First-principles data

| Crystal | Theory | Remark | Result |
|---|---|---|---|
| C2/m Ca3V2O8(11-2) on Pnnm CaBr2(010) | r2SCAN+rVV10 | - | separation work 0.68 J m-2; shortest interfacial contact distance 2.35 Å; interface dipole -1.54 eV |
| Al(001)/β-gallia-structured Ga2O3(010) | r2SCAN+rVV10 | - | interface spacing 1.35 Å |
| I4/mmm Na2HgO2(001) on Cmcm Ca3VN3(001) | r2SCAN+rVV10 with HSE06 band edges | - | band offset VBM(Na2HgO2) − VBM(Ca3VN3) -1.02 eV; band offset CBM(Na2HgO2) − CBM(Ca3VN3) -0.14 eV |
| MoNi4/GaN(0001) Schottky contact | r2SCAN with HSE06 band edges | this method failed its lab check | n-type Schottky barrier height 1.26 eV; p-type Schottky barrier height 1.89 eV |
| film of Cs2S3(010) on ScNbO4(110) | r2SCAN+rVV10 | - | separation work 0.53 J m-2; shortest interfacial contact distance 2.61 Å; interface dipole -1.54 eV |
| P6/mmm AlB2(0001) on P4/mmm MnIr(112) | r2SCAN+rVV10 | - | separation work 4.52 J m-2; shortest interfacial contact distance 2.38 Å; contact potential Vc -0.26 eV |
| MgLa/InAs(110) Schottky contact | DFT (r2SCAN) | - | interfacial energy -2.21 J m-2 |
| 1L-MoSe2–a-La0.8Y0.2O1.09N0.27 interface | dielectric-dependent PBE0 | a learned potential made the glass; this method failed its lab check | computed Eg of the dielectric 3.286 eV |